tetragonal Ge3Hf2O16SiZr2 [P-4m2, #115] was studied in DFT-PBE (remark: doubtful: it includes the strain energy of another functional's geometry), where its HfZrSi2O8–HfZrGe2O8 mixing energy (I-4m2 endmembers as reference) equals 4.512 meV atom⁻¹.